We ran r2SCAN on the point defect v_{As}[0] in rhombohedral As2Cu3Fr3 (R-3m, rhombohedral) (32-atom supercell) and found that its mean radial displacement of the defect's first coordination shell (positive outward) is -0.130 angstrom and its max. displacement of host atoms is 0.629 angstrom.
We ran BLYP on rhombohedral BaS8Ti4 (R-3m, rhombohedral) and found that its DOS near E_F (about ±0.4 eV) is 0.567 states/eV per atom.
When monoclinic As2MgSb2Si2Zn (C2, monoclinic) is calculated with PBEsol, the volume per atom is 25 Å³/atom.
When a (110)-oriented surface of tetragonal NiRh8 (I4/mmm, tetragonal) (22.5 Å thick layer) is calculated with MACE-MPA-0 (machine-learned potential), the surface energy per unit area is 2.3 J m-2.